DFT results

CCSD(T)//ωB97X-D3(BJ) run on gas-phase DEA reaction GaF2 + e⁻ → GaF + F⁻ (remark: not checked against measurements) finished: thermochemical threshold energy at 0 K = -0.45 eV
ωB97M-V//ωB97X-D3(BJ) run on the gas-phase dissociative electron attachment e⁻ + CrO2H(OiPr) → CrO2(OiPr)⁻ + H (remark: not checked against measurements; the double hybrid and the other functionals disagree) finished: thermochemical threshold energy at 0 K = -0.52 eV
PBE0-D3(BJ)//ωB97X-D3(BJ) run on gas-phase DEA reaction AcOH + e⁻ → CH2C(O)OH + H⁻, parent molecule: acetic acid (remark: not checked against measurements) finished: thermochemical threshold energy at 0 K = 3.46 eV
B2GP-PLYP-D3(BJ)//ωB97X-D3(BJ) run on gas-phase dissociative ionization e⁻ + LaCl3(NHMe2) → LaCl2(NHMe2)⁺ + Cl + 2 e⁻ (remark: not checked against measurements) finished: thermochemical threshold energy at 0 K = 10.69 eV
PBE0-D3(BJ)//ωB97X-D3(BJ) run on the gas-phase dissociative electron attachment e⁻ + SiF2(NCO) → SiF(NCO) + F⁻ (remark: not checked against measurements) finished: thermochemical threshold energy at 0 K = 1.44 eV
r2SCAN-D4//ωB97X-D3(BJ) run on gas-phase ion-pair dissociation e⁻ + CH3CF3 → CF3CH2⁺ (rearranged) + H⁻ + e⁻, parent molecule: 1,1,1-trifluoroethane (remark: not checked against measurements) finished: thermochemical threshold energy at 0 K = 12.63 eV
r2SCAN-D4//ωB97X-D3(BJ) run on gas-phase dissociative electron attachment e⁻ + SiI(NMe2)3 → SiI(NMe2)2⁻ + NMe2 (remark: not checked against measurements) finished: thermochemical threshold energy at 0 K = 1.91 eV
r2SCAN-D4//ωB97X-D3(BJ) run on dissociative electron ionisation of isolated Cu(NH2)2 (products: Cu(NH2), NH2⁺, 2 e⁻) (remark: not checked against measurements; the double hybrid and the other functionals disagree) finished: thermochemical threshold energy at 0 K = 14.20 eV